Simulation summary

At the PBEsol level, randomly distributed substitutional Co on Ni sites in nickel monosilicide in Pnma (3.1 per 100 lattice sites, or 6% of the Ni sites) shows a typical Co–Co nearest-neighbor distance of 4.13 Å, a typical shortest Co–Ni distance for each Co atom of 2.66 Å, a typical shortest Co–Si distance for each Co atom of 2.24 Å, a typical Ni–Ni nearest-neighbor distance of 2.65 Å, a typical shortest Ni–Si distance for each Ni atom of 2.26 Å and a typical Si–Si nearest-neighbor distance of 2.64 Å.